DFT results

## RuAl in Pm-3m, (110) cleavage through a layer of substitutional Si on Ru sites, 1.99 Si/nm² (1 per 4 in-plane primitive cells), charge-neutral cell, cleaved between planes 2.11 Å apart, Ru and Al in the outermost layer of both faces
r²SCAN+rVV10 on r²SCAN geometries results
remark: not checked against measurements; r2SCAN probably overstates the clean faces' magnetism
change in the work of rigid separation from the pure host value, per silicon atom: -1.18 eV
peak cohesive stress in unrelaxed cleavage, approximated by the stress at r2SCAN's peak-stress opening: 34.1 GPa
relative change in maximum cleavage stress with respect to the pristine crystal, estimated at the separation where the r²SCAN traction peaks: -6.8 %

## TaN in P-6m2, cleavage through a sheet of Si on N sites in the (10-10) plane, WC-type structure, 2.95 Si per nm² or 1 per 4 primitive cells of the plane, neutral cell, cut between atomic planes 1.70 Å apart, with N outermost on one side and Ta on the other
r²SCAN+rVV10 on r²SCAN geometries results
remark: not checked against measurements; r2SCAN probably overstates the clean faces' magnetism; the guest affects this cut only indirectly
change in the work of rigid separation from the pure host value, per silicon atom: -1.58 eV
peak cohesive stress in unrelaxed cleavage, approximated by the stress at r2SCAN's peak-stress opening: 56.3 GPa
relative change in maximum cleavage stress with respect to the pristine crystal, estimated at the separation where the r²SCAN traction peaks: -13.4 %